DFT results

Crystal  Symmetry  Case  Theory  Remark  Result  measured
tetragonal ordered Ga0.2Al0.8As  I-4  -  LDA  doubtful: it includes the strain energy of another functional's geometry  enthalpy of formation -0.4 eV/atom  -
monoclinic SiO2  C2  Ga_Si (site 1 of 3), 1/8 substitution  r2SCAN+D3(BJ)  -  total spin magnetic moment of the cell 1 μ_B; largest local spin magnetic moment μ_spin 0.185 μ_B  -
orthorhombic Fe3Co intermetallic  Immm  -  GGA-PBEsol  -  average DOS within approximately ±0.2 eV of the Fermi level 0.615 states/eV per atom; mean carrier speed at the Fermi energy 3.920 10⁵ m/s; spin polarisation of the electronic states near the Fermi level -4.71 %; largest local spin magnetic moment μ_spin 2.555 μ_B  -
RuNiSi4  C2/m  (100) surface, 18.8 Å film  r²SCAN  -  average DOS within approximately ±0.2 eV of the Fermi level 0.296 states/eV per atom  -
HfZrO4  P21/m  (010) surface, 5.4 Å film  GGA-PBEsol  -  calculated minimum vertical band gap 3.664 eV  -
Ag2CuSn  Pm  (010) surface, 16.0 Å film  GGA-PBEsol  -  E_vac − EF 4.5 eV  -
orthorhombic TaIrO4 (tantalum iridium oxide)  Pmn2_1  -  GGA-PBEsol  -  average DOS within approximately ±0.4 eV of the Fermi level 0.352 states/eV per atom  -
Hf3Se5Te  -  free-standing 2D crystal  HSE06  -  ionization potential (IP) 5.6 eV  -
trigonal In2Ga4Sb3As3  P3m1  neutral Ga_i, 36 atoms per supercell, pure elements as reference  GGA-PBE  -  E_form 1.2 eV  -
M'-YTaO4  -  (010) surface, t_film = 5.4 Å  HSE06@PBE  -  ionization potential (IP) 8.9 eV  -
BeGeAs2  R3m  (11-20) surface, 7.6 Å film  r²SCAN  -  ionization potential (IP) 5.2 eV  -
rhombohedral Mg5Au intermetallic  R32  -  GGA-PBEsol  -  lattice parameter along the a axis 5.290 Å; c-axis lattice parameter 14.69 Å  -
trigonal MoReS3Te  P3m1  -  GGA-PBE  -  average DOS within approximately ±0.4 eV of the Fermi level 0.318 states/eV per atom  -
tetragonal AlBP2  P-4m2  -  PBE+D3(BJ)  doubtful: the cell and its end members may not have kept one structure  ΔE_mix vs. F-43m BP and F-43m AlP 252.2 meV/atom  -
rhombohedral Hf2Ti3CN4  R3m  -  GGA-PBEsol  -  lattice parameter along the a axis 3.078 Å; c-axis lattice parameter 37.59 Å  -
monoclinic TiNbAl6 intermetallic  C2/m  (010) surface, t_film = 9.6 Å  GGA-PBEsol  -  E_vac − EF 4.1 eV  -
orthorhombic ordered In0.25Ga0.75As  Amm2  neutral V_As (next to 4 Ga), 32 atoms per supercell  r²SCAN  -  mean outward displacement of first-shell atoms from the defect site 0.004 Å; displacement d_max of the most displaced host atom 0.491 Å  -
tetragonal ScYN2 (scandium yttrium nitride)  P4/mmm  (110) surface, t_film = 7.0 Å  GGA-PBE  -  conduction band minimum below the vacuum level 3.0 eV  -
Rh2O3  R-3c  (0001) surface, 9.2 Å film  optB88-vdW  -  ionization potential (IP) 5.2 eV  -
wurtzite ZnTe  -  (11-20) surface, t_film = 8.5 Å  HSE06@PBE  -  ionization potential (IP) 5.8 eV  ZnTe (F-43m): ionisation energy = 5.79 eV
tetragonal KFe2As2 (potassium iron arsenide)  I4/mmm  (101) surface, t_film = 7.1 Å  r²SCAN  doubtful  E_vac − EF 3.8 eV  -
HgTe (mercury telluride)  -  (110)-oriented film, thickness ~12 Å, Se replacing the outermost Te atoms  HSE06@PBE  -  ionization potential (IP) 5.4 eV  -
rhombohedral InAlO3 (indium aluminum oxide)  R3m  -  GGA-PBEsol  without LO-TO splitting  highest Γ-point phonon frequency 648 cm⁻¹  -
rhombohedral TiSiC2  R3m  -  PET-MAD-S 1.6 (machine-learned potential)  without LO-TO splitting  highest Γ-point phonon frequency 781 cm⁻¹  -